{"compound": "NaLaTi2O6 (sodium lanthanum titanate)", "space_group": "No. 123", "system": "+2.4% uniaxial strain along [010]", "method": "SevenNet-0 (machine-learned potential)", "volume [Å3/atom]": 12.2}